LuPtIn in P-62m, cell and coordinates from the r²SCAN meta-GGA
functional: HSE
mean Fermi velocity vF: 6.07 ×10⁵ m/s

the reaction CH3* → CH2* + H* on N/Ti-terminated TiN(100)
functional: optB88-vdW//rev-vdW-DF2
remark: the same calculation in rev-vdW-DF2 missed its lab check; a much lower path may exist
activation energy from the adsorbed reactant: 2.18 eV